Simulation summary

When the band of the antisymmetric C-H stretch of CH3 bonded to N (the lower in wavenumber of 2 such; 5 modes per cell) at the reacting site before the step O-Hf(C5H5)(NMe2)2* → O-HfH(C5H5)(NMe2)* + MeN=CH2 (earlier: HfCp(NMe2)3 binds at O-H and loses NMe2 as HNMe2) on α-cristobalite SiO2(101) with 4.9 single silanols per nm² (1.6 nm² cell) is calculated with GGA-PBEsol (remark: not checked against measurements; rough, from few k-points), the infrared intensity (per cell, summed over both in-plane directions) is 130 km/mol.

We ran r2SCAN+rVV10 on the band of the rock of CH3 bonded to Si (mixed with the antisymmetric Si-C stretch of CH3 bonded to Si; the 2nd highest in wavenumber of 3 such; 2 modes per cell) at the reacting site after the step Si-H* + SiMe3(NMe2) → Si-SiMe3* + HNMe2 on Si(111), with one H on each top Si atom (1.2 nm² cell) (remark: not checked against measurements; this method's intensities are noisy on Si and Ge, and weak ones by twofold or more; the product may have lower forms) and found that its infrared intensity (per cell, field normal to the surface) is 0.1 km/mol.